Computed values

PET-MAD-S 1.6 (machine-learned potential) run on hexagonal CaGeH4 (P-6m2, no. 187) (remark: doubtful: it relaxed to a cell whose proportions differ from the given one's by over 8%) finished: E_form = 0.2 eV/atom
PBE run on cubic CoNi3W8 (Pm-3m, no. 221) finished: volume = 16 A^3/atom
rev-vdW-DF2 run on trigonal Ti3Se4Te2 (P-3m1, no. 164) finished: mass per unit volume = 5.630 g/cm3, average distance from each atom to its closest neighbor = 2.600 Å, unit-cell edge length a = 3.581 Å, c = 18.98 Å, average of the 6 shortest interatomic distances from the Ti site = 2.628 Å
PBE run on trigonal Au3Ag2 (P-3m1, no. 164) finished: density of states within about 0.2 eV of the Fermi energy = 0.283 states/eV per atom